DFT results

Zn at the Cu Σ3 (112)[11̄0] symmetric tilt GB (fcc) (one solute per 0.63 nm² of boundary area) was studied in RPBE (remark: the same calculation in r2SCAN missed its lab check), where its min E_seg vs. substitutional solute in bulk Cu (E_seg < 0: segregation favored) equals -0.06 eV.